Computed values

Q: What does r2SCAN+rVV10 give for a stack of two antiparallel PtS2 monolayers slipping from the AbC AcB to the AbC BaC stacking sequence (1 GPa pressure applied perpendicular to the layers, first letter is the lowest site, anion sites in capitals) (remark: not checked against measurements)?
A: The monolayer 2D elastic constant C11 is 96.4 N/m and the monolayer 2D elastic constant C12 is 26.7 N/m.

Q: What does r2SCAN+rVV10 give for a parallel bilayer of WS2 sliding from AbA BcB to AbA CaC stacking (under a vertical pressure of 1 GPa, sites lettered from the bottom, anions in capitals) (remark: not checked against measurements)?
A: The monolayer 2D elastic constant C11 is 159.1 N/m and the monolayer 2D elastic constant C12 is 35.3 N/m.

Q: What does r2SCAN+rVV10 give for a stack of two antiparallel SnS2 monolayers slipping from the AbC AcB to the AbC BaC stacking sequence (stacking sequence read from the bottom up, capital letters denote anions) (remark: not checked against measurements)?
A: The monolayer 2D elastic constant C11 is 81.4 N/m and the monolayer 2D elastic constant C12 is 19.9 N/m.

Q: What does r2SCAN+rVV10 give for untwisted (0°) bilayer InSe under in-plane interlayer translation from AbbA BccB to AbbA CaaC (stacking sequence read from the bottom up, capital letters denote anions) (remark: not checked against measurements)?
A: The monolayer 2D elastic constant C11 is 59.9 N/m and the monolayer 2D elastic constant C12 is 17.5 N/m.

Q: What does DFT (LDA) give for a parallel bilayer of MoS2 sliding from AbA BcB to AbA CaC stacking (at -4% biaxial strain, sites lettered from the bottom, anions in capitals) (remark: not checked against measurements)?
A: The monolayer 2D elastic constant C11 is 195.9 N/m and the monolayer 2D elastic constant C12 is 40.7 N/m.

Task: estimate the DFT (LDA) result for a stack of two antiparallel SnSe2 monolayers slipping from the AbC AcB to the AbC BaC stacking sequence (stacking sequence read from the bottom up, capital letters denote anions) (remark: not checked against measurements).
Answer: monolayer 2D elastic constant C11 67.7 N/m and monolayer 2D elastic constant C12 17.0 N/m

Q: What does DFT (LDA) give for an antiparallel bilayer of ZrSe2 sliding from AbC AcB to AbC BaC stacking (under a vertical pressure of 8 GPa, sites lettered from the bottom, anions in capitals) (remark: not checked against measurements)?
A: The monolayer 2D elastic constant C11 is 70.2 N/m and the monolayer 2D elastic constant C12 is 13.5 N/m.

Q: What does DFT (LDA) give for a bilayer of MoSSe (S-Mo-Se from the bottom) on MoSSe (Se-Mo-S from the bottom) sliding from AbA BcB to AbA CaC stacking (stacking sequence read from the bottom up, capital letters denote anions) (remark: not checked against measurements)?
A: The monolayer 2D elastic constant C11 is 135.2 N/m and the monolayer 2D elastic constant C12 is 29.4 N/m.